Calculated properties

VSb3Se8 (space group R-3m) | LDA | magnetization M 0.08 μ_B/atom
Zn4CdMg3O8 (space group C2) | r²SCAN | lattice parameter along the a axis 7.795 Å | unit-cell edge length b 7.966 Å | c 6.609 Å | lattice parameter β (conventional cell) 90.01 degrees
SnWS3Se (space group Pmm2), Ga-for-Sn substitution (next to 6 S), 25% Ga | HSE03 | density of electronic states g(E) within roughly 0.4 eV on either side of the Fermi level 0.319 states/eV per atom
CaSrO2 (space group P4/mmm), (1 1 0) face, 22.3 Å film | LDA (remark: doubtful: it includes the strain energy of another functional's geometry) | E_surf 0.82 J m⁻²
Sn3Zr2S7Se3 (space group Cm) | TM | calculated smallest direct gap 1.173 eV
Pb7S2Se2Te3 (space group P-1), (1 0 0) face, 8.9 Å film | HSE | electron affinity χ 3.94 eV
Ru5TaTi4 (space group P4/mmm), (1 1 0) face, 8.7 Å film | vdW-DF3-opt2 | work function φ 4.78 eV
RuZrBa2O6 (space group I4/mmm), H-for-O substitution, 1 in 18 | GGA-PBEsol | density of electronic states g(E) within roughly 0.4 eV on either side of the Fermi level 0.316 states/eV per atom | spin polarization around the Fermi energy -54.54 % | total spin moment m_s of the cell 4.998 μ_B | maximum spin magnetic moment on a single atom 1.097 μ_B
Pd2Ca5 (space group P-1), Zr-for-Ca substitution (4-fold site), 1 in 20 | r2SCAN+rVV10+SOC | density of electronic states g(E) within roughly 0.4 eV on either side of the Fermi level 0.669 states/eV per atom
Ga8Mn8PdCo15 (space group F-43m) | GGA-PBEsol | spin polarization around the Fermi energy 57.37 % | maximum spin magnetic moment on a single atom 2.756 μ_B
Al3InAg12 (space group P4/mmm), neutral native Al interstitial, 32-atom cell, from the pure elements | r²SCAN | E_form 2.45 eV
La2Pd3InSn4 (space group P-4m2), neutral Sn vacancy (site 2 of 3), 30-atom cell | AM05 | density of electronic states g(E) within roughly 0.4 eV on either side of the Fermi level 0.470 states/eV per atom
Au7Ni (space group Fm-3m), neutral native Au interstitial, 32-atom cell, Ni-rich | LDA (remark: doubtful: it includes the strain energy of another functional's geometry) | E_form 0.89 eV
Al3As2Sb (space group Pm), neutral As vacancy (site 1 of 4), 48-atom cell, from the pure elements | LDA (remark: doubtful: it includes the strain energy of another functional's geometry) | E_form 3.89 eV
PbSr3Sb2O (space group I4mm) | r²SCAN | E_f -1.51 eV atom⁻¹
ScY5N6 (space group C2/m) | GGA-PBEsol | softest optical mode frequency at q = 0 (negative if unstable) 113.0 cm-1
Pd2Zr3Ti (space group P4mm) | LAK | density of electronic states g(E) within roughly 0.4 eV on either side of the Fermi level 0.700 states/eV per atom
ZnCu6Au5 (space group Immm) | r²SCAN | lattice parameter along the a axis 3.932 Å | unit-cell edge length b 7.312 Å | c 11.89 Å
RbCaSb (space group P4/nmm), (100) surface, 16.0 Å film | LAK | VBM depth below vacuum 3.56 eV
TiAg3CuTe4 (space group I222) | HSE | cell volume per atom 28.3 Å^3/atom
Cu5RuTi6 (space group Cmm2), (0 1 0) face, 19.6 Å film | r²SCAN | E_surf 1.84 J m⁻²
BiSr2I, film with its surfaces parallel to the (11-20) planes, about 10 Å thick (on the ordered crystal's own axes), with P for the outermost Bi | BLYP | calculated smallest direct gap 1.342 eV
MgTeMoO6 (space group P21212) | r²SCAN | electron effective mass 1.62 m_e
GaIn4NAs4 (space group I-4) | PET-OMat-S (machine-learned potential) | softest optical mode frequency at q = 0 (negative if unstable) 58.52 cm-1
AlGa2B2As5 (space group R3m), (11-20) face, 7.5 Å film | LDA | electron affinity χ 4.33 eV
Al2AgCo (space group Fm-3m), (1 1 0) face, 8.5 Å film | TASK | density of electronic states g(E) within roughly 0.2 eV on either side of the Fermi level 0.446 states/eV per atom
ZnKP (space group P63/mmc), (11-20) face, 6.1 Å film | HSE | calculated band-gap energy 1.77 eV
Sn2PbSe2Te (space group P3m1), (11-20) face, 8.6 Å film | GGA-PBEsol | electron affinity χ 3.88 eV
Al3Cu2Co (space group P3m1) | r²SCAN | cell volume per atom 13.0 Å^3/atom
Cd4MgO5 (space group I-4) | mTASK | electron effective mass 0.24 m_e
CuNiCo (space group P4/nmm), (1 0 0) face, 6.2 Å film | GGA-PBEsol | density of electronic states g(E) within roughly 0.2 eV on either side of the Fermi level 0.871 states/eV per atom | spin polarization around the Fermi energy -59.52 % | maximum spin magnetic moment on a single atom 1.898 μ_B
WMo2S6, sheet | WC | electron affinity χ 4.16 eV